Computed values

compound; case; theory; bond distance between Mn and F [angstrom]; d(Mn–OH) [angstrom]
aqueous [MnF3(OH)]²⁻; tetrahedral, sextet; B3LYP-D4/C-PCM with no outer waters; 2.022; 2.037